First-principles data

crystal, space group, case, method, remark, formation energy [eV per atom], experiment
Sn2Ge11Si3, Pm, -, DFT-LDA, doubtful: it includes the strain energy of another functional's geometry, 0.05, -
Rh2Ga2Ge, P-3m1, -, r2SCAN meta-GGA, -, -0.51, -
orthorhombic Cu2HgSnSe2S2, "Fmm2, No. 42", -, AM05, doubtful: it includes the strain energy of another functional's geometry, -0.26, -
triclinic RaI4, "P-1, No. 2", -, DFT (PBEsol), -, -1.30, -
tetragonal Cr3B2, "P4/mbm, No. 127", -, r2SCAN meta-GGA, doubtful: it includes the strain energy of another functional's geometry, -0.27, -
monoclinic ordered Bi2S0.5Te2.5, "Cm, No. 8", -, rev-vdW-DF2, -, -0.25, -
monoclinic ordered Rb3Ta0.5Nb0.5Se3Te, "Cm, No. 8", -, DFT-LDA, doubtful: it includes the strain energy of another functional's geometry, -1.07, -
rhombohedral Hf2PSe2, "R-3m, No. 166", "isolated sheet, 1 layer", r2SCAN+D3(BJ), -, -1.44, -
rhombohedral ordered In0.5Ga0.5S0.5Te0.5, "R3m, No. 160", "isolated sheet, 1 layer", TM, doubtful: it includes the strain energy of another functional's geometry, -0.39, -
tetragonal VRu2Zn, "P4/mmm, No. 123", -, PET-MAD-S 1.6 (machine-learned potential), -, -0.31, -
GaAlSb2, I-42d, -, HSE06 hybrid DFT, -, -0.27, -
tetragonal Ti8AgPdZn2, "I4/mmm, No. 139", -, SCAN+rVV10, -, -0.27, -
tetragonal La4Ni3Sb8, "P-4m2, No. 115", -, WC, doubtful: it includes the strain energy of another functional's geometry, -0.75, -
monoclinic AlGaSSe2, "Cc, No. 9", -, WC, doubtful: it includes the strain energy of another functional's geometry, -0.73, -
monoclinic Cr7NiMo8B8, "Cm, No. 8", -, HSE06 hybrid DFT, doubtful: it includes the strain energy of another functional's geometry, 0.03, -
orthorhombic LaNi2Zn5, "Immm, No. 71", -, HSE06 hybrid DFT, doubtful: it includes the strain energy of another functional's geometry, -0.28, -
monoclinic La3RuTe, "C2/m, No. 12", -, r2SCAN meta-GGA, -, -0.86, -
cubic ZrNbRu2, "Fm-3m, No. 225", -, PET-OMAD-S (machine-learned potential), -, -0.40, -
Ti2Co2NiSi4, P-3m1, -, HSE06 hybrid DFT, -, -0.46, -
Mn4FeNi5, C2/m, -, HSE06 hybrid DFT, doubtful: it includes the strain energy of another functional's geometry, -0.30, -
TiPtS3Te, P3m1, -, r2SCAN+D3(BJ), -, -0.93, -
monoclinic NbPdTe2, "P21/c, No. 14", "isolated sheet, 1 layer", SevenNet-l3i5 (machine-learned potential), doubtful: it includes the strain energy of another functional's geometry, -0.45, -
hexagonal HoCuPb, "P63mc, No. 186", -, DFT (PBEsol), doubtful, -0.45, -
orthorhombic HfNiGe2, "Pmn21, No. 31", -, r2SCAN meta-GGA, -, -0.36, -
low-temperature orthorhombic sodium cyanide, "Pmmn, No. 59", -, PET-MAD-S 1.6 (machine-learned potential), -, -0.34, NaCN (Fm-3m): formation enthalpy = -87 kJ/mol (298 K)
cubic ZrRhCuIn, "F-43m, No. 216", -, PET-OMAD-S (machine-learned potential), -, -0.48, -
orthorhombic Ca2SiTe3Se, "Amm2, No. 38", -, HSE06 hybrid DFT, doubtful: it includes the strain energy of another functional's geometry, -0.95, -
CaWO4, P2/c, -, DFT (PBEsol), -, -2.68, "CaWO4 (scheelite, I41/a): formation enthalpy = -1624.2 kJ/mol, or -2.8056 eV/atom (298 K)"
monoclinic ordered BeMg2Te1.5SeS0.5, "Cm, No. 8", -, DFT (PBEsol), -, -0.81, -
tetragonal FeCu4S4, "I-42m, No. 121", -, rMS-RPBEl, doubtful: it includes the strain energy of another functional's geometry, -0.16, -
monoclinic Sb2CrS6, "C2/m, No. 12", -, r2SCAN+rVV10, -, -0.50, -
monoclinic ordered Rb0.5K0.5N2, "C2/m, No. 12", -, HSE06 hybrid DFT, doubtful: it includes the strain energy of another functional's geometry, 0.04, -